Simulation summary

formula	space group	case	functional	remark	surface energy [J/m2]
hexagonal Al1 Ba1 Cu2	No. 194	(10-10)-oriented surface, 3.7 Å film	optPBE-vdW	doubtful: it includes the strain energy of another functional's geometry	1.0
Ca2Mg3La	P4/mmm	(101) surface, 11.1 Å film	DFT (PBEsol)	-	0.8
monoclinic Al5 Co1 Ni4	No. 12	(110)-oriented surface, 7.6 Å film	HSEsol	doubtful: it includes the strain energy of another functional's geometry	2.2
LaRh2SbAs	P4/nmm	(100) surface, 6.6 Å film	vdW-DF-C09	doubtful: it includes the strain energy of another functional's geometry	1.5
orthorhombic In1 Ti4	No. 71	(010)-oriented surface, 5.8 Å film	r2SCAN+SOC	doubtful: it includes the strain energy of another functional's geometry	1.9
cubic Cu1 Mg1 Rh1 Sn1	No. 216	(110)-oriented surface, 11.1 Å film	vdW-DF-cx	doubtful: it includes the strain energy of another functional's geometry	1.3
cubic Ag1 Bi1 Mg1	No. 216	(110)-oriented surface, 21.1 Å film	r2SCAN meta-GGA	-	0.6
hexagonal Fe6 Ge2 P1	No. 189	(10-10)-oriented surface, 5.5 Å film	r2SCAN meta-GGA	-	1.6